Computed values

Task: estimate the DFT (PBEsol) result for In4P2BiSb (Pmm2, #25) (-0.5% [100] uniaxial strain).
Answer: energy relative to the unstrained cell 0.224 meV/atom and uniaxial stress, positive in tension -0.336 GPa